Simulation summary

## AlNbO₄ [F-43m, No. 216], phosphorus atom occupying an oxygen lattice site, 1/16 substitution
HSE06 hybrid DFT results
remark: doubtful
theoretical largest spacing between adjacent energy levels near the Fermi level: 2.335 eV

## La₂InGe₂ [P4/mbm, No. 127]
r2SCAN meta-GGA results
theoretical band gap Eg: 0.00 eV

## CeCuOTe [P4/nmm, No. 129], (100) surface, 12.1 Å thick
PBEsol+SOC results
remark: doubtful
WF: 2.50 eV

## Fe₆PtNi₂ [C2/m, No. 12], (100) surface, 10.5 Å thick
r2SCAN meta-GGA results
remark: doubtful: it includes the strain energy of another functional's geometry
surface formation energy: 2.69 J m-2

## CaCoNiGe₂ [I-4m2, No. 119], (100) surface, 4.0 Å thick
r2SCAN+rVV10 results
remark: doubtful: it includes the strain energy of another functional's geometry
surface formation energy: 1.51 J m-2

## Pb₃SSeTe [P2₁/m, No. 11], phosphorus atom occupying a selenium lattice site, 1/4 substitution
r2SCAN meta-GGA results
lattice parameter along the a axis: 8.653 Å
b-axis lattice constant: 4.366 Å
cell length c: 10.89 Å
⟨dNN⟩ (dopant site, 4-fold coordination): 2.778 Å
atomic volume change ΔΩ/Ω0: -2.173 %

## Ag₄Cu [P4/mmm, No. 123], (110) surface, 8.0 Å thick
r2SCAN+rVV10 results
WF: 4.36 eV

## Nb4Ru5Ni [C2/m], (110) surface, 8.0 Å film
SG4 results
WF: 4.05 eV

## MgY₂Sc [P4mm, No. 99], (110) surface, 9.9 Å thick
HISS results
theoretical band gap Eg: 0.00 eV

## LaAu₂ZnGa₂ [P-3m1, No. 164], (11-20) surface, 8.8 Å thick
BLYP results
remark: doubtful: it includes the strain energy of another functional's geometry
surface formation energy: 0.59 J m-2

## Cu3CoSe4 [P-43m]
HSE06 hybrid DFT results
electronic DOS in a window of about ±0.4 eV centered on the Fermi energy: 0.429 states/eV per atom
spin polarization P close to the Fermi level: 25.30 %
highest spin magnetic moment among all atomic sites: 2.087 μB

## EuMoO4Cl [C2/m], neutral O vacancy (site 3 of 3), 28-atom cell
DFT (PBEsol) results
mean outward NN displacement Δr around the defect: 0.200 Å
displacement d_max of the most displaced host atom: 1.730 Å

## BaEuH₂Cl₂ [Imma, No. 74]
B3PW91 results
remark: doubtful: it includes the strain energy of another functional's geometry
energy relative to the composition-weighted average of EuHCl and BaHCl in their P4/nmm forms: 12.96 meV per atom

## PtNi₃Al₆ [P3m1, No. 156]
EAM (force field) results
lowest ω_opt(Γ) (< 0 if imaginary): 38.90 cm^-1

## Mg2PtPd3 [Cmmm], (100) surface, 8.0 Å film
PET-OMat-S (machine-learned potential) results
surface formation energy: 1.37 J m-2

## Ta6CuPd3 [Amm2]
EAM (force field) results
average volume per atom: 17.0 Å^3/atom

## Cd4ZnSTe4 [Cm], As substituting for Te (site 2 of 4), 1 in 12
r2SCAN meta-GGA results
lattice parameter along the a axis: 7.670 Å
b-axis lattice constant: 4.436 Å
cell length c: 18.56 Å
⟨dNN⟩ (dopant site, 4-fold coordination): 2.491 Å
atomic volume change ΔΩ/Ω0: -1.669 %

## Ti₁₀Ga₆N [P-31m, No. 162], bismuth atom occupying a titanium lattice site (site 2 of 3), 1/20 substitution
HSE06 hybrid DFT results
remark: doubtful: it includes the strain energy of another functional's geometry
ΔE_sub: 1.86 eV

## ordered In₀.₅Ga₀.₂₅Al₀.₂₅N [Amm2, No. 38], neutral vacant indium site, 32-atom supercell, referenced to the pure elements
r2SCAN+D3(BJ)-ATM results
remark: doubtful: it includes the strain energy of another functional's geometry
formation energy: 6.03 eV

## NaCdPS4 [I-4]
MACE-MPA-0 (machine-learned potential) results
Hill-averaged shear modulus GH: 5.51 GPa
Young's modulus (Voigt–Reuss–Hill average): 15.35 GPa
single-crystal elastic constant C11: 35.03 GPa
single-crystal elastic constant C12: 17.43 GPa
single-crystal elastic constant C13: 20.41 GPa
single-crystal elastic constant C33: 28.98 GPa

## In3AlN3P [P3m1], O substituting for N (next to 1 Al), 1 in 12
SevenNet-0 (machine-learned potential) results
ΔE_sub: -2.66 eV

## Fe3Co4, (001) film, about 10 Å thick ({100} on the underlying cubic axes), with Ni for the outermost Co
WC results
electronic DOS in a window of about ±0.2 eV centered on the Fermi energy: 0.995 states/eV per atom
spin polarization P close to the Fermi level: -71.28 %
highest spin magnetic moment among all atomic sites: 2.737 μB

## Sc₄RhInGa₂ [R-3m, No. 166], (11-20) surface, 11.8 Å thick
r2SCAN meta-GGA results
WF: 3.89 eV

## Y3Fe2Ge7 [P2/m], neutral Ge vacancy (site 2 of 4), 24-atom cell, from the pure elements
r2SCAN meta-GGA results
formation energy: 1.91 eV

## IrSbTe [P2₁3, No. 198]
r2SCAN meta-GGA results
hole eff. mass (directional harmonic avg.): 0.286 m_e

## HoAu₂ [I4/mmm, No. 139], (001) surface, 4.5 Å thick
WC results
spin polarization P close to the Fermi level: -96.21 %
highest spin magnetic moment among all atomic sites: 3.518 μB

## CoCuO₃ [R-3, No. 148]
r2SCAN meta-GGA results
average volume per atom: 9.0 Å^3/atom

## Cs2AgCuO4 [Amm2], neutral Cs vacancy (6-fold site), 32-atom cell
r2SCAN0 results
theoretical largest spacing between adjacent energy levels near the Fermi level: 1.890 eV
theoretical energy separation between the highest filled and lowest empty states: 1.224 eV
net spin magnetisation per cell: 1 μB
highest spin magnetic moment among all atomic sites: 0.425 μB

## MgCu2TiS4 [I-4]
r2SCAN meta-GGA results
average volume per atom: 19.6 Å^3/atom

## CaMg₅Cu₂ [Immm, No. 71], (010) surface, 8.2 Å thick
HSEsol results
remark: doubtful: it includes the strain energy of another functional's geometry
surface formation energy: 0.81 J m-2

## ordered ZnSe₀.₅S₀.₂₅Te₀.₂₅ [I-42m, No. 121]
DFT (PBEsol) results
hole eff. mass (directional harmonic avg.): 0.262 m_e
Hill-averaged shear modulus GH: 28.89 GPa
Young's modulus (Voigt–Reuss–Hill average): 75.43 GPa
single-crystal elastic constant C11: 88.77 GPa
single-crystal elastic constant C12: 52.22 GPa
single-crystal elastic constant C13: 52.83 GPa

## In8TeS2Se5 [Pm], sheet, 1 layer
rVV10 results
theoretical band gap Eg: 1.23 eV